r2SCAN run on Hf-Cr-Sn compound Hf6CrSn2 in #189 finished: density of states within about 0.4 eV of the Fermi level = 0.802 states/eV per atom
r2SCAN+D3(BJ) run on ordered In3Se3.5S0.5 in #160, well-separated dopants finished: density of states within about 0.4 eV of the Fermi level = 0.169 states/eV per atom, interaction energy of the pair (negative for attraction) = 0.056 eV
r2SCAN run on Y-Ag-Al compound YAg7Al5 in #5 finished: density of states within about 0.4 eV of the Fermi level = 0.277 states/eV per atom
HSE12s run on Ca-Hf-Ni compound CaHfNi2 in #123 finished: density of states within about 0.4 eV of the Fermi level = 0.469 states/eV per atom